Computed values

When MnCoPtNi (space group P-1) is calculated with HSE06, the volume per atom is 13.7 A^3/atom.
When ScCsS<sub>2</sub>O<sub>8</sub> (space group P-3m1, trigonal) is calculated with r2SCAN+D3(BJ)-ATM, the volume per atom is 16.9 A^3/atom.